Simulation summary

At the binary-encounter-Bethe (BEB) theory on G0W0 levels//ωB97X-D3(BJ) level, gaseous SCl3 (name: sulfur trichloride) (remark: not checked against measurements) shows a total electron-impact ionization cross section at 10 eV of 0.0268 Å², a total electron-impact ionization cross section at 12 eV of 0.342 Å², a total electron-impact ionization cross section at 15 eV of 2.16 Å², a total electron-impact ionization cross section at 20 eV of 5.59 Å², a total electron-impact ionization cross section at 30 eV of 10.1 Å² and a total electron-impact ionization cross section at 50 eV of 13.6 Å². According to binary-encounter-Bethe (BEB) theory on G0W0 levels//ωB97X-D3(BJ), gaseous SnI4 (name: tin tetraiodide) (remark: not checked against measurements) has a total electron-impact ionization cross section at 10 eV of 0.0524 Å², a total electron-impact ionization cross section at 12 eV of 2.86 Å², a total electron-impact ionization cross section at 15 eV of 8.21 Å², a total electron-impact ionization cross section at 20 eV of 14.9 Å², a total electron-impact ionization cross section at 30 eV of 22.3 Å² and a total electron-impact ionization cross section at 50 eV of 25.8 Å². According to binary-encounter-Bethe (BEB) theory on G0W0 levels//ωB97X-D3(BJ), gaseous AlMe(NH2)2 (name: diamido(methyl)aluminium) (remark: not checked against measurements) has a total electron-impact ionization cross section at 10 eV of 0.0743 Å², a total electron-impact ionization cross section at 12 eV of 0.709 Å², a total electron-impact ionization cross section at 15 eV of 2.02 Å², a total electron-impact ionization cross section at 20 eV of 4.80 Å², a total electron-impact ionization cross section at 30 eV of 8.58 Å² and a total electron-impact ionization cross section at 50 eV of 11.5 Å². At the binary-encounter-Bethe (BEB) theory on G0W0 levels//ωB97X-D3(BJ) level, gaseous IrF2(NH2) (name: amidodifluoroiridium) (remark: not checked against measurements) shows a total electron-impact ionization cross section at 10 eV of 0.226 Å², a total electron-impact ionization cross section at 12 eV of 0.861 Å², a total electron-impact ionization cross section at 15 eV of 1.89 Å², a total electron-impact ionization cross section at 20 eV of 4.08 Å², a total electron-impact ionization cross section at 30 eV of 7.42 Å² and a total electron-impact ionization cross section at 50 eV of 10.4 Å². According to binary-encounter-Bethe (BEB) theory on G0W0 levels//ωB97X-D3(BJ), gaseous Sn(O)H (name: hydridooxotin) (remark: not checked against measurements) has a total electron-impact ionization cross section at 10 eV of 0.0604 Å², a total electron-impact ionization cross section at 12 eV of 0.519 Å², a total electron-impact ionization cross section at 15 eV of 1.51 Å², a total electron-impact ionization cross section at 20 eV of 3.06 Å², a total electron-impact ionization cross section at 30 eV of 4.90 Å² and a total electron-impact ionization cross section at 50 eV of 6.15 Å². At the binary-encounter-Bethe (BEB) theory on G0W0 levels//ωB97X-D3(BJ) level, gaseous MoSCl3 (name: trichlorosulfidomolybdenum) (remark: not checked against measurements) shows a total electron-impact ionization cross section at 10 eV of 0.104 Å², a total electron-impact ionization cross section at 12 eV of 0.529 Å², a total electron-impact ionization cross section at 15 eV of 3.07 Å², a total electron-impact ionization cross section at 20 eV of 7.80 Å², a total electron-impact ionization cross section at 30 eV of 13.7 Å² and a total electron-impact ionization cross section at 50 eV of 18.1 Å². At the binary-encounter-Bethe (BEB) theory on Hartree-Fock orbitals with an ωB97M-V threshold level, gaseous Cu(NH2)2 (name: diamidocopper) (remark: not checked against measurements; its ionization threshold is unsure) shows a total electron-impact ionization cross section at 10 eV of 0.157 Å², a total electron-impact ionization cross section at 12 eV of 0.606 Å², a total electron-impact ionization cross section at 15 eV of 1.41 Å² and a total electron-impact ionization cross section at 20 eV of 2.93 Å². According to binary-encounter-Bethe (BEB) theory on G0W0 levels//ωB97X-D3(BJ), gaseous Ir(OAc)3 (name: tris(acetato)iridium) (remark: not checked against measurements) has a total electron-impact ionization cross section at 10 eV of 0.495 Å², a total electron-impact ionization cross section at 12 eV of 1.42 Å², a total electron-impact ionization cross section at 15 eV of 3.95 Å², a total electron-impact ionization cross section at 20 eV of 10.0 Å², a total electron-impact ionization cross section at 30 eV of 19.4 Å² and a total electron-impact ionization cross section at 50 eV of 28.0 Å². At the binary-encounter-Bethe (BEB) theory on Hartree-Fock orbitals with an ωB97M-V threshold level, gaseous Sn(OEt)4 (name: tetraethoxotin) (remark: not checked against measurements) shows a total electron-impact ionization cross section at 10 eV of 0.0353 Å², a total electron-impact ionization cross section at 12 eV of 0.469 Å², a total electron-impact ionization cross section at 15 eV of 2.38 Å², a total electron-impact ionization cross section at 20 eV of 8.26 Å², a total electron-impact ionization cross section at 30 eV of 18.1 Å² and a total electron-impact ionization cross section at 50 eV of 27.1 Å². At the binary-encounter-Bethe (BEB) theory on G0W0 levels//ωB97X-D3(BJ) level, gaseous SiF3(hmds) (name: (bis(trimethylsilyl)amino)trifluorosilane) (remark: not checked against measurements) shows a total electron-impact ionization cross section at 10 eV of 0.00463 Å², a total electron-impact ionization cross section at 12 eV of 0.524 Å², a total electron-impact ionization cross section at 15 eV of 2.90 Å², a total electron-impact ionization cross section at 20 eV of 9.85 Å², a total electron-impact ionization cross section at 30 eV of 20.6 Å² and a total electron-impact ionization cross section at 50 eV of 29.7 Å². According to binary-encounter-Bethe (BEB) theory on G0W0 levels//ωB97X-D3(BJ), gaseous HfCp(OMe)3 (name: (cyclopentadienyl)trimethoxohafnium) (remark: not checked against measurements) has a total electron-impact ionization cross section at 10 eV of 0.335 Å², a total electron-impact ionization cross section at 12 eV of 1.85 Å², a total electron-impact ionization cross section at 15 eV of 4.71 Å², a total electron-impact ionization cross section at 20 eV of 11.4 Å², a total electron-impact ionization cross section at 30 eV of 21.0 Å² and a total electron-impact ionization cross section at 50 eV of 29.2 Å². At the binary-encounter-Bethe (BEB) theory on G0W0 levels//ωB97X-D3(BJ) level, gaseous TaCl4(Me-amd) (name: tetrachloro(N,N'-dimethylacetamidinato)tantalum) (remark: not checked against measurements) shows a total electron-impact ionization cross section at 10 eV of 0.116 Å², a total electron-impact ionization cross section at 12 eV of 1.20 Å², a total electron-impact ionization cross section at 15 eV of 5.26 Å², a total electron-impact ionization cross section at 20 eV of 13.1 Å², a total electron-impact ionization cross section at 30 eV of 23.9 Å² and a total electron-impact ionization cross section at 50 eV of 32.3 Å².